First-principles data

Within r2SCAN, Ba5N6Ti2 [P-1, no. 2] is found to have a volume per atom of 20.1 A^3/atom.
G-phase Co16Ge7Zr6 was studied in r2SCAN, where its magnetization M equals 0.00 μ_B/atom.
Within r2SCAN, As2Ba2O8Sr [R-3m, no. 166] is found to have a volume per atom of 15.3 A^3/atom.
Within r2SCAN, In24IrO72Si23 [C2, no. 5] (remark: the magnetic order is undecided) is found to have a magnetization M of 0.01 μ_B/atom.
Within r²SCAN+rVV10, AuLiS [Fddd, no. 70] is found to have a modulus of rigidity of 13 GPa and a Young's modulus E of 35 GPa.
Within r2SCAN, Ag3AsSe4 [I-42m, no. 121] is found to have a volume per atom of 26.1 A^3/atom.
Bi8S3 [R-3m, no. 166] was studied in HSE06, where its computed E_g equals 0.00 eV.
As3In5Se3 [P31m, no. 157] was studied in r2SCAN, where its crystallographic density D_x equals 5.27 g/cm^3, its ΔE vs. competing phases equals 23 meV/atom and its energy of cohesion equals 3.07 eV/atom.
The (10-1) surface plane of yttrium borate [P21/c, no. 14] was studied in r²SCAN+rVV10, where its surface energy equals 1.05 J/m2.
potassium pentavanadate [P31m, no. 157] was studied in r2SCAN, where its K_0 equals 44 GPa.
Within r²SCAN, against HSE06's band edges, a nitrogen interstitial (N_i) in AgCuHgSnTe4 [I-4, no. 82] is found to have a depth of the donor charge transition level from the CBM of 0.15 eV and a distance of the deepest charge transition level from the closer band edge of 0.11 eV.
PdGa2 [Fm-3m] was studied in r2SCAN (remark: with most of the surface rearranged), where its degree of elongation of the equilibrium particle shape equals 1, its flatness of the minimum-surface-energy crystal shape equals 1, its Wulff-averaged surface energy equals 1.00 J/m2, its 5 nm particle formation energy equals -0.304 eV/atom, its ECS sphericity equals 0.98 and its relative area of the {100} form in the equilibrium morphology equals 0.0 %.
Within r²SCAN+rVV10, BiCd2P3Sn2 [C2, no. 5] is found to have a crystallographic density D_x of 5.72 g/cm^3, a ΔE vs. competing phases of 57 meV/atom and an energy of cohesion of 2.91 eV/atom.
CdN4Zr6 [Cmcm, no. 63] was studied in HSE06, where its computed E_g equals 0.00 eV.
GeNb2O6 [C2/c] was studied in HSE06, where its formation energy equals -2.39 eV/atom.
Within HSE06, OsSSb [P21/c, no. 14] is found to have a valence-band N_v*K* at the HSE06 level of 2.3, a HSE06 hole effective mass along the lightest direction of 0.93 m₀, a maximum effective mass of holes over all directions with the HSE06 hybrid functional of 3.78 m₀, a minimum same-k energy spacing between the topmost valence band and the next near the valence band maximum in HSE06 of 0.11 eV, an assured p-type complexity factor at the HSE06 level of 1.1 and an assured hole density-of-states effective mass (HSE06) of 1.01 m₀.